First-principles data

compound; symmetry; case; functional; cleavage energy [J/m2]
VS₂ (vanadium sulfide); #194; two-dimensional crystal, 1-layer-thick film; PBE+D3(BJ); 0.6